Within DFT-LDA, ordered Co₂Ge₀.₅Si₀.₅ (P4/mmm, tetragonal) (in the Pt₄GeSi lattice) is found to have a net magnetization of 0.50 μ_B/atom.
TiPdPtTe₃Se₃ (R3, rhombohedral) was studied in optB88-vdW, where its highest zone-center phonon frequency of the computed cell equals 244.2 cm^-1.
epsilon-Ti2N (P42/mnm) (-1% biaxial strain in the (110) plane) was studied in HSE06 hybrid DFT, where its minimum optical phonon frequency ω_min at the Γ point (imaginary modes negative) equals 65.87 cm^-1.
Ta2MoAsP2 (Amm2) was studied in PET-MAD-S 1.6 (machine-learned potential), where its volume equals 15.9 Å3/atom.
BeZn₃Se₂Te₂ (Pmm2, orthorhombic) was studied in PET-OMat-S+D3(BJ) (machine-learned potential), where its E_form equals -0.49 eV atom⁻¹.
Within r2SCAN meta-GGA, ordered In₀.₅Al₀.₅P₀.₇₅As₀.₂₅ (P4̄m2, tetragonal) (uniaxial strain ∥ [110]: +3%, transverse dimensions constant) is found to have an E_strain of 7.371 meV/atom and a uniaxial tensile stress (negative in compression) of 3.306 GPa.
Within DFT (PBEsol), LiTaO₂ (P6₃/mmc, hexagonal) is found to have an E_form of -2.48 eV atom⁻¹.
CoBi2O6 (P-31m) (+0.8% uniaxial strain along [0001]) was studied in r2SCAN meta-GGA (remark: doubtful: two programs disagree under PBEsol), where its density of states within about 0.2 eV of the Fermi energy equals 0.282 states/eV per atom, its DOS spin polarization near E_F equals -94.27 % and its uniaxial tensile stress (negative in compression) equals 0.847 GPa.
Within HSE06 hybrid DFT, PbGeS2 (Amm2) is found to have a calculated smallest direct gap of 1.522 eV.
Co₂NiAl₃ (C2/m, monoclinic) was studied in DFT (PBEsol), where its E_form equals -0.44 eV atom⁻¹.
Within DFT-LDA, Ag₂CdGeTe₄ (I4̄2m, tetragonal) is found to have an E_form of -0.09 eV atom⁻¹.
NbNi₂ (Fd3̄m, cubic) was studied in DFT (PBEsol), where its volume equals 12.5 Å3/atom.